Simulation summary

NNbTa (100) surface [P4/nmm], 4.7 Å thick film by r2SCAN → work function φ 3.76 eV